{"compound": "KHgF3", "space_group": "Pnma, orthorhombic", "system": "element: F, temperature: 800, vacancies: 0", "method": "PET-MAD corrected by r2SCAN, by classical dynamics", "activation energy for F diffusion in the perfect crystal from MD with a DFT-corrected potential [eV]": 1.01}
{"compound": "CsRbPb2F6", "space_group": "Pmc21, orthorhombic", "system": "element: F, temperature: 800, vacancies: 0", "method": "PET-MAD corrected by r2SCAN, by classical dynamics", "activation energy for F diffusion in the perfect crystal from MD with a DFT-corrected potential [eV]": 0.74}
{"compound": "SrHg2F6", "space_group": "Immm, orthorhombic", "system": "element: F, temperature: 800, vacancies: 0", "method": "PET-MAD corrected by r2SCAN, by classical dynamics", "remark": "the mean slope of a curved Arrhenius plot", "activation energy for F diffusion in the perfect crystal from MD with a DFT-corrected potential [eV]": 0.51}